r2SCAN meta-GGA run on Sn6Ir4Sr (I-42m) finished: B_0 = 128 GPa
r2SCAN meta-GGA run on AlIrSi (Cmce) finished: B_0 = 176 GPa
r2SCAN meta-GGA run on BeWSi10C12 (P-42m) finished: B_0 = 218 GPa
r2SCAN meta-GGA run on SnInNb12Si4C6 (P-6) finished: B_0 = 196 GPa
r2SCAN meta-GGA run on Rb2SiBr4 (P21/m) finished: B_0 = 10 GPa
r2SCAN meta-GGA run on W2AlSi3 (P4mm) finished: B_0 = 217 GPa
r2SCAN+U run on MoPdO4 (C2/c) finished: B_0 = 20 GPa
r2SCAN meta-GGA run on BaSrC2N4 (P4/nbm) finished: B_0 = 68 GPa
r2SCAN+rVV10 run on Co2NS4 (Pca21) finished: B_0 = 57 GPa
r2SCAN+rVV10 run on In2CsTe4 (C2/m) finished: B_0 = 17 GPa
r2SCAN+rVV10 run on Ag2BaSe2 (I4/mmm) finished: B_0 = 57 GPa
r2SCAN meta-GGA run on Al9Th6CsSi7As2 (P-6m2) finished: B_0 = 80 GPa